Computed values

Q: What does DFT (PBEsol) give for ordered CdZr0.5Ti0.5O3 in P4/mmm?
A: The calculated band gap Eg is 0.00 eV.

Q: What does PBE+D3 give for ordered Al0.5Ga0.5F3 in R-3 (biaxial ε∥ = +0.75%, (0001) plane)?
A: The calculated lowest direct bandgap is 5.705 eV.

Task: estimate the DFT (LDA) result for wurtzite copper(I) chloride (+3% (0001) biaxial strain, out-of-plane dimension fixed).
Answer: strain energy per atom 13.54 meV/atom and mean in-plane stress σ∥ (positive = tensile) 3.748 GPa

Task: estimate the DFT (r2SCAN) result for chalcopyrite-type zinc germanium phosphide (biaxial ε∥ = -2%, (001) plane).
Answer: hole effective mass (harmonic mean over directions) 0.215 mₑ, strain energy per atom 7.838 meV/atom and mean in-plane stress σ∥ (positive = tensile) -3.122 GPa
Measurements on unstrained ZnGeP2 (I-42d) find a hole mass of 0.5 m_e (260 to 430 K, transport).